Computed values

I_ad on Ir(111) / rev-vdW-DF2 / shortest bond from adsorbate I to surface Ir 2.72 Å